Y2O3 [R-3c], (0001) surface, 7.6 Å film by GGA-PBE => ionization potential 3.99 eV
bütschliite K2CaC2O6, Al substituting for C (Al_C), 25% Al by HSE => net spin moment of the cell 1 μB, largest spin moment on one atom 0.302 μB
Zr3RhCu2 [Cmmm, no. 65], (100) surface plane, 9.1 Å film by GGA-PBEsol => density of states within about 0.2 eV of the Fermi level 1.154 states/eV per atom
ordered Mo0.25W0.75Te2 [Pm, no. 6], neutral vacancy on the Te sublattice (V_Te) (site 3 of 8), 24-atom cell, from the pure elements by PET-MAD-S 1.6 (machine-learned potential) (remark: doubtful: it includes the strain energy of another functional's geometry) => defect formation energy 2.37 eV